Calculated properties

Q: What does r²SCAN give for a L21 InMnPd2(110) slab (6.7 Å film)?
A: The mean NN distance is 2.692 Å, the film thickness t from the outermost nuclear positions is 4.850 Å and the shortest interatomic distance is 2.628 Å.

Task: estimate the r²SCAN+rVV10 result for N5Sc8 (space group R-3m).
Answer: electronic density of states near the Fermi level (within about 0.4 eV) 0.418 states/eV per atom